Simulation summary

- Yb2C3 (I-43d): DFT-r2SCAN (remark: metallic, and in good metals electrons carry most of the heat) ratio of bulk to shear moduli (K/G) 1.51, compressional wave velocity 4.39 km s⁻¹, transverse sound velocity 2.60 km s⁻¹, Debye velocity 2.88 km s⁻¹, ΘD 360 K, minimum lattice contribution to the thermal conductivity 0.94 W/m-K
- OsOCl2 (Immm): r²SCAN+rVV10 ratio of bulk to shear moduli (K/G) 1.45, compressional wave velocity 4.31 km s⁻¹, transverse sound velocity 2.58 km s⁻¹, Debye velocity 2.86 km s⁻¹, ΘD 323 K, minimum lattice contribution to the thermal conductivity 0.76 W/m-K
- orthorhombic Rb2Bi(IO3)5 (Aem2): DFT-r2SCAN ratio of bulk to shear moduli (K/G) 1.89, compressional wave velocity 3.08 km s⁻¹, transverse sound velocity 1.71 km s⁻¹, Debye velocity 1.91 km s⁻¹, ΘD 219 K, minimum lattice contribution to the thermal conductivity 0.54 W/m-K
- cubic VWMoMn (F-43m): DFT-r2SCAN (remark: metallic, and in good metals electrons carry most of the heat) ratio of bulk to shear moduli (K/G) 1.55, compressional wave velocity 5.37 km s⁻¹, transverse sound velocity 3.16 km s⁻¹, Debye velocity 3.50 km s⁻¹, ΘD 429 K, minimum lattice contribution to the thermal conductivity 1.1 W/m-K